Calculated properties

According to HSE06 hybrid DFT, the (110) facet of zircon-type ZrSiO4 (terminated by 2 O, with ZrSi beneath, from the bulk band edges) has an electron affinity of 2.8 eV.